## CsPOS2 (space group Immm)
r²SCAN+rVV10 results
E_hull: 42 meV per atom
cohesive energy (E_coh): 4.02 eV/atom
mass per unit volume: 2.84 g/cm3

## AcNiSb (space group P63/mmc)
r²SCAN+rVV10 results
formation energy: -0.9 eV/atom

## Ba2Au3InBi4 (space group P-4m2)
r²SCAN+rVV10 results
remark: metallic, and in good metals electrons carry most of the heat
ratio of bulk to shear moduli (K/G): 4.54
speed of sound (longitudinal): 2.68 km/s
transverse sound velocity: 1.11 km/s
mean sound velocity vm: 1.25 km/s
ΘD: 120 K
minimum lattice thermal conductivity κ_min: 0.28 W/m·K

## alpha-manganese selenide
r2SCAN results
avg. Bader charge (Mn): 1.19 e
avg. Bader charge (Se): -1.19 e

## ordered Cs0.5Rb0.5InBr4 (space group I-4, tetragonal)
r²SCAN + SOC results
valence-band spin splitting: 0.00 meV
spin splitting ΔCB: 0.00 meV

## Ga4SnTe7 (space group Pc)
r²SCAN+rVV10 results
occupied Sn 5p band centre relative to the VBM: -2.29 eV
number of 5s electrons per tellurium atom in filled states: 1.7
occupied Te 5s band centre relative to the VBM: -10.74 eV
number of 5p electrons per tellurium atom in filled states: 4.2
occupied Te 5p band centre relative to the VBM: -2.28 eV

## intermetallic Mg4MnPd15 (space group P4/mmm, tetragonal)
r2SCAN results
dNN(Mn–Pd): 2.75 Å
nearest-neighbour Pd–Pd distance: 2.75 Å
dNN(Mg–Pd): 2.77 Å

## Pd2Au5Ga (space group Pbam)
r2SCAN results
interband ε2 at 3 eV: 9.6
interband ε2 at 5 eV: 5.6

## AsPo3Tl3 (space group R3m, rhombohedral)
HSE06 results
calculated E_gap: 0.0 eV

## Ti2MnIr (space group P4/mmm)
r2SCAN results
dNN(Ti–Mn): 2.56 Å
dNN(Ti–Ir): 2.68 Å

## zinc indium chloride ZnIn2Cl4 (space group P2_1/m, monoclinic)
r²SCAN+rVV10 results
E_hull: 7 meV per atom
cohesive energy (E_coh): 2.93 eV/atom
mass per unit volume: 3.76 g/cm3

## sodium radium phosphide Na4Ra3P4 (space group Immm, orthorhombic)
HSE06 results
calculated min. direct gap: 1.10 eV
calculated Eg (with SOC): 0.97 eV
calculated smallest same-k valence-to-conduction gap with SOC: 1.05 eV

## BaTeS2O8 (space group C2/m)
HSE06 results
calculated E_gap: 3.5 eV

## BiGe4Ni2Y4 (space group C2/m, monoclinic)
r2SCAN results
reflectance at 450 nm: 45 %
reflectance at 550 nm: 49 %
reflectance at 633 nm: 51 %
reflectance at 650 nm: 51 %

## calcium platinum gallium silicide CaPt2GaSi (space group P4/nmm, tetragonal)
r2SCAN results
elastic tensor component C11: 157 GPa
elastic tensor component C12: 88.2 GPa
elastic tensor component C13: 123 GPa
elastic tensor component C33: 184 GPa
elastic tensor component C44: 47.1 GPa
elastic tensor component C66: 1.6 GPa

## rubidium yttrium plutonium sulfide Rb2Y2PuS6 (space group C2/m, monoclinic)
r²SCAN+rVV10 results
splitting between the top valence band and the next same-spin band: 0.26 eV